| compound | case | method | remark | result |
|---|---|---|---|---|
| V_O near the a-SiO₂/a-InGaZnO₄ interface, model 2 | 0.5 Å into the a-SiO₂ from interface 2 | HISS | one site in one model; one charge is only metastable; includes a wider rearrangement of the stack; the same calculation in HSE06 missed its lab check | thermodynamic transition level ε(+2/+1) relative to the valence band maximum of amorphous InGaZnO₄ 3.60 eV |
| Ga vacancy with added H near the interface of amorphous Al₂O₃ on amorphous InGaZnO₄ | 2.2 Å into the a-InGaZnO₄ from interface 1 | HISS | one site in one model; a metastable level in HSE06; the passivant doesn't stay bonded at the defect; includes a wider rearrangement of the stack; its depth differs with its charge; the same calculation in HSE06 missed its lab check | thermodynamic transition level ε(+2/+1) relative to the valence band maximum of amorphous InGaZnO₄ 2.14 eV; thermodynamic transition level ε(+1/0) relative to the valence band maximum of amorphous InGaZnO₄ 2.13 eV |